Relaxed structures from a DFT study of the reaction Al(CH3)2Cl* → Al(CH3)2* + Cl* on Al-terminated RuAl(100) precovered with 13.0 F per nm²

They can include metastable forms and reference structures, such as a clean host or a free molecule. Learned potentials proposed many of the starting structures, and made any amorphous part.

A slab (Al48F14Ru36), relaxed in rev-vdW-DF2 with the first 48 atoms held:
98
Lattice="10.7907 0 0 -4.1503 9.9606 0 0 0 27.5" pbc="T T F"
Al 0 0 6
Al 4.15 0.83 6
Al 8.3 1.66 6
Al 1.66 2.49 6
Al 5.81 3.32 6
Al -0.83 4.15 6
Al 3.32 4.98 6
Al 7.471 5.81 6
Al 0.83 6.64 6
Al 4.98 7.471 6
Al -1.66 8.3 6
Al 2.49 9.131 6
Ru 2.075 0.415 7.496
Ru 6.225 1.245 7.496
Ru -0.415 2.075 7.496
Ru 3.735 2.905 7.496
Ru 7.886 3.735 7.496
Ru 1.245 4.565 7.496
Ru 5.395 5.395 7.496
Ru -1.245 6.225 7.496
Ru 2.905 7.056 7.496
Ru 7.055 7.886 7.496
Ru 0.415 8.716 7.496
Ru 4.565 9.546 7.496
Al 0 0 8.993
Al 4.15 0.83 8.993
Al 8.3 1.66 8.993
Al 1.66 2.49 8.993
Al 5.81 3.32 8.993
Al -0.83 4.15 8.993
Al 3.32 4.98 8.993
Al 7.471 5.81 8.993
Al 0.83 6.64 8.993
Al 4.98 7.471 8.993
Al -1.66 8.3 8.993
Al 2.49 9.131 8.993
Ru 2.075 0.415 10.489
Ru 6.225 1.245 10.489
Ru -0.415 2.075 10.489
Ru 3.735 2.905 10.489
Ru 7.886 3.735 10.489
Ru 1.245 4.565 10.489
Ru 5.395 5.395 10.489
Ru -1.245 6.225 10.489
Ru 2.905 7.056 10.489
Ru 7.055 7.886 10.489
Ru 0.415 8.716 10.489
Ru 4.565 9.546 10.489
Al 4.141 0.821 11.937
Al 1.667 2.492 11.947
Al -0.834 4.149 11.943
Al 7.475 5.823 11.937
Al 4.981 7.463 11.947
Al 2.49 9.135 11.944
Al 10.783 0.005 11.987
Al 8.295 1.664 12.03
Al 5.826 3.31 12.011
Al 3.36 4.954 12.021
Al 0.824 6.645 11.984
Al -1.696 8.324 12.022
Ru 1.232 4.545 13.433
Ru -1.266 6.195 13.443
Ru 2.919 7.075 13.433
Ru 0.435 8.747 13.443
Ru 2.105 0.502 13.515
Ru 6.158 1.169 13.511
Ru -0.371 2.166 13.498
Ru 3.728 2.811 13.495
Ru 7.93 3.826 13.511
Ru 5.48 5.438 13.495
Ru 6.987 7.825 13.515
Ru 4.499 9.469 13.498
Al 10.778 0.009 14.694
Al 8.294 1.664 14.857
Al 5.815 3.318 14.888
Al 3.363 4.952 14.941
Al 0.831 6.64 14.937
Al -1.676 8.311 14.945
Al 1.768 2.635 15.317
Al -0.771 4.227 15.301
Al 4.888 7.315 15.317
Al 2.442 9.047 15.301
Al 4.056 0.699 15.354
Al 7.555 5.947 15.354
F 0.124 5.566 16.244
F 1.55 7.706 16.244
F 5.619 0.325 16.311
F 0.209 2.977 16.3
F 2.494 4.059 16.259
F 8.502 4.649 16.311
F 3.853 6.097 16.259
F -2.195 7.186 16.279
F 3.972 8.623 16.301
F -0.838 9.223 16.279
F 2.885 1.656 16.424
F 6.222 6.661 16.424
F 8.404 1.591 16.534
F 5.663 3.42 16.561
